Calculated properties

the reaction MoO2Cl2* → MoO2Cl* + Cl* on Mo(110) precovered with 10.7 Si per nm², 1.12 nm² cell
functional: harmonic transition-state theory on rev-vdW-DF2
remark: this method missed its lab check on clean surfaces' barriers; an adsorbed state may be short-lived; may be too fast, as any rise to the separated fragments isn't counted
log10 of the rate constant of the forward reaction in s⁻¹ at 200 °C: 9.8
log10 of the rate constant of the forward reaction in s⁻¹ at 300 °C: 10.3
log10 of the rate constant of the forward reaction in s⁻¹ at 400 °C: 10.7

*CH2CHCHCH2 → *CH2CHCCH2 + *H over Ir(211)
functional: harmonic transition-state theory on RPBE//rev-vdW-DF2
log10 of the rate constant of the forward reaction in s⁻¹ at 200 °C: 3.1
log10 of the rate constant of the forward reaction in s⁻¹ at 300 °C: 4.8
log10 of the rate constant of the forward reaction in s⁻¹ at 400 °C: 6.0
log10(k_rev/s⁻¹) at 300 °C, per site at unit coverages: 7.4
log10 of the reactive sticking coefficient at 300 °C: 0.0

C2H2* dissociation to 2 CH* on Rh(111) pre-covered with 15.9 Si atoms/nm², supercell area of 1.01 nm²
functional: harmonic transition-state theory on rev-vdW-DF2
remark: this method missed its lab check on clean surfaces' barriers
log10 of the rate constant of the forward reaction in s⁻¹ at 200 °C: 2.7
log10 of the rate constant of the forward reaction in s⁻¹ at 300 °C: 4.5
log10 of the rate constant of the forward reaction in s⁻¹ at 400 °C: 5.8
log10(k_rev/s⁻¹) at 300 °C, per site at unit coverages: 1.0
log10 of the reactive sticking coefficient at 300 °C: 0.0

reaction Ru(C2H5)Cp(CO)2* → Ru(CH3CH)Cp(CO)2* + H* on Ru(0001) precovered with 3.1 C2H5 per nm², supercell area of 1.59 nm²
functional: harmonic transition-state theory on RPBE//rev-vdW-DF2
remark: the barrier may be too high, as the path starts above the reactants' lowest state; may be too fast, as any rise to the separated fragments isn't counted; the reactant is unbound in this method, so this means little
log10 of the rate constant of the forward reaction in s⁻¹ at 200 °C: 5.7
log10 of the rate constant of the forward reaction in s⁻¹ at 300 °C: 7.0
log10 of the rate constant of the forward reaction in s⁻¹ at 400 °C: 8.0

reaction MoO2Cl2* + SiH3* → MoO2Cl* + SiH3Cl* on Si-terminated hexagonal MoSi2(10-11)
functional: harmonic transition-state theory on optB88-vdW//rev-vdW-DF2
remark: the same calculation in rev-vdW-DF2 missed its lab check on barriers; further bonds break past the saddle
log10(kf/s⁻¹) at 200 °C, per site at unit coverages: 3.8
log10(kf/s⁻¹) at 300 °C, per site at unit coverages: 5.3
log10(kf/s⁻¹) at 400 °C, per site at unit coverages: 6.4
log10(k_rev/s⁻¹) at 300 °C, per site at unit coverages: 7.0

AlH2I(ads) → AlHI(ads) + H(ads) on Al-terminated θ-phase CuAl2(001)
functional: harmonic transition-state theory on optB88-vdW//rev-vdW-DF2
remark: the same calculation in rev-vdW-DF2 missed its lab check on barriers
log10 of the rate constant of the forward reaction in s⁻¹ at 200 °C: 9.4
log10 of the rate constant of the forward reaction in s⁻¹ at 300 °C: 10.0
log10 of the rate constant of the forward reaction in s⁻¹ at 400 °C: 10.5
log10(k_rev/s⁻¹) at 300 °C, per site at unit coverages: 10.6
log10 of the reactive sticking coefficient at 300 °C: 0.0

the reaction AlH2(EtCp)* → AlH(EtCp)* + H* on Al-terminated RuAl(100)
functional: harmonic transition-state theory on RPBE//rev-vdW-DF2
log10 of the rate constant of the forward reaction in s⁻¹ at 200 °C: 6.8
log10 of the rate constant of the forward reaction in s⁻¹ at 300 °C: 8.1
log10 of the rate constant of the forward reaction in s⁻¹ at 400 °C: 9.0
log10(k_rev/s⁻¹) at 300 °C, per site at unit coverages: 13.1
log10 of the reactive sticking coefficient at 300 °C: 0.0

surface reaction AlH3Cl_ads → AlH2Cl_ads + H_ads on CoAl(110), Al/Co termination
functional: harmonic transition-state theory on r2SCAN+rVV10//rev-vdW-DF2
remark: the same calculation in rev-vdW-DF2 missed its lab check on barriers; the barrier may be too low, as DFT didn't follow the whole path; the slab's lower magnetic state isn't used
log10 of the rate constant of the forward reaction in s⁻¹ at 200 °C: 13.0
log10 of the rate constant of the forward reaction in s⁻¹ at 300 °C: 13.0
log10 of the rate constant of the forward reaction in s⁻¹ at 400 °C: 13.1
log10(k_rev/s⁻¹) at 300 °C, per site at unit coverages: 3.2

reaction TiI4* + SiI3* → TiI3* + SiI4* on Si-terminated C49-TiSi2(021) (axes a < c < b)
functional: harmonic transition-state theory on rev-vdW-DF2
remark: this method missed its lab check on barriers; the surface itself rearranges; an adsorbate has partly split; close to its periodic image, so may depend on the cell's size; further bonds break past the saddle
log10(kf/s⁻¹) at 200 °C, per site at unit coverages: 1.7
log10(kf/s⁻¹) at 300 °C, per site at unit coverages: 3.8
log10(kf/s⁻¹) at 400 °C, per site at unit coverages: 5.3

the reaction MoO2Cl* → MoOCl* + O* on Si-terminated Mo3Si(110)
functional: harmonic transition-state theory on r2SCAN+rVV10//rev-vdW-DF2
remark: the same calculation in rev-vdW-DF2 missed its lab check on barriers; the barrier may be far too high, as the path may not begin at the reactant's lowest pose
log10 of the rate constant of the forward reaction in s⁻¹ at 200 °C: 4.2
log10 of the rate constant of the forward reaction in s⁻¹ at 300 °C: 5.7
log10 of the rate constant of the forward reaction in s⁻¹ at 400 °C: 6.8
log10(k_rev/s⁻¹) at 300 °C, per site at unit coverages: 6.6